Computed values

NiP2O6 (0 0 1) surface [C2/c], terminated by half a plane of O, with half a plane of Ni, P, O, half a plane of O and O beneath, from the bulk band edges
functional: r²SCAN+U
ionization potential (IP): 9.1 eV

Bi6GeTe10 (0001) surface [R-3m], Te-terminated, with Bi, Te, Bi, Te, Te, Bi, Te and Ge beneath, from the bulk band edges
functional: r²SCAN+rVV10
ionization potential (IP): 5.1 eV

CaMgB14 [Imma], (010) surface, ending in half a plane of CaMg over B, from the bulk band edges
functional: HSE06 hybrid DFT
ionization potential (IP): 4.2 eV

lanthanum gallium nitride La2GaN3 [C2/c], (0 1 0) surface, terminated by half a plane of Ga4N2, with La2N3 beneath, from the bulk band edges
functional: HSE06 hybrid DFT
ionization potential (IP): 4.2 eV

strontium calcium phosphide SrCa2P2 [P-3m1], (0001) surface, Ca-terminated, with P beneath, from the bulk band edges
functional: r²SCAN+rVV10
ionization potential (IP): 3.0 eV

PKU-5 (Al4B6O15), (10-10) surface, ending in O over B (out of BO2), O, BO (out of B4O4) and O, from the bulk band edges
functional: r2SCAN meta-GGA
ionization potential (IP): 8.6 eV

strontium nickel scandium oxide Sr3NiScO6 [C2/c], (0 0 1) surface, terminated by half a plane of Ni, with O beneath, from the bulk band edges
functional: HSE06 hybrid DFT
ionization potential (IP): 5.5 eV

SrCr2(P2O7)2 [P-1], (-112) surface, ending in O over half a plane of O and O, from the bulk band edges
functional: HSE06 hybrid DFT
ionization potential (IP): 9.1 eV

copper indium oxide Cu2InO4 [I4_1/a], (1 0 1) surface, O-terminated, with O and 3 Cu beneath, from the bulk band edges
functional: r2SCAN meta-GGA
ionization potential (IP): 6.7 eV

moissanite-6H (SiC), (10-10) surface, terminated by half a plane of SiC, with SiC beneath, from the bulk band edges
functional: HSE06 hybrid DFT
ionization potential (IP): 6.2 eV
observed: SiC (phase not stated): ionisation energy = 6.5 eV (approximate value)

bismuth nickel gallium oxide Bi2NiGaO6 [R3], (0001) surface, Ni-terminated, with 3 O beneath, from the bulk band edges
functional: r2SCAN meta-GGA
ionization potential (IP): 5.0 eV

Tm(OH)2Cl (1 0 0) surface [P2_1/m], O-terminated, with H beneath, from the bulk band edges
functional: r²SCAN+rVV10
remark: 4f levels left out
ionization potential (IP): 7.4 eV

YMn3Al4O12 [Im-3], (211) surface, ending in O over MnAl (out of YMnAl2) and O, from the bulk band edges
functional: HSE06 hybrid DFT
ionization potential (IP): 8.0 eV

α-Ba2ZrF8 (0 0 1) surface, terminated by 2 F, with F beneath, from the bulk band edges
functional: HSE06 hybrid DFT
ionization potential (IP): 10.1 eV

tetragonal BaMoO4 (1 1 0) surface, O-terminated, with O beneath, from the bulk band edges
functional: r2SCAN meta-GGA
ionization potential (IP): 7.5 eV

ordered MgSe0.5S0.5 (10-11) surface [R-3m], terminated by half a plane of Se, with Mg beneath, from the bulk band edges
functional: r2SCAN meta-GGA
ionization potential (IP): 5.9 eV

Zr3Pd4Bi2Sb2 [I-42m], (101) surface, ending in half a plane of Bi over Pd, from the bulk band edges
functional: HSE06 hybrid DFT
ionization potential (IP): 4.4 eV

BaGaSbO5 (1 1 0) surface [C2/c], O-terminated, with Ba beneath, from the bulk band edges
functional: r2SCAN meta-GGA
ionization potential (IP): 6.1 eV

strontium indium osmium oxide Sr2InOsO6 [P2_1/c], (0 1 0) surface, O-terminated, with O beneath, from the bulk band edges
functional: r2SCAN meta-GGA
ionization potential (IP): 5.0 eV

LaOS (1 1 0) surface [Cmce], La-terminated, with S beneath, from the bulk band edges
functional: r2SCAN meta-GGA
ionization potential (IP): 3.4 eV

Ag2In2SeS3 [C2], (20-1) surface, ending in S over In, from the bulk band edges
functional: r²SCAN+rVV10
ionization potential (IP): 5.9 eV

Na3GeTe3 [P21/c], (100) surface, ending in Na over Te, from the bulk band edges
functional: HSE06 hybrid DFT
ionization potential (IP): 4.7 eV

ordered Cd0.5Zn0.5S (1 0 0) surface [P-4m2], CdS-terminated, with ZnS beneath, from the bulk band edges
functional: HSE06 hybrid DFT
ionization potential (IP): 6.5 eV

strontium phosphide Sr3P4 [Fdd2], (1 0 0) surface, P-terminated, with P and 3 Sr beneath, from the bulk band edges
functional: HSE06 hybrid DFT
ionization potential (IP): 3.9 eV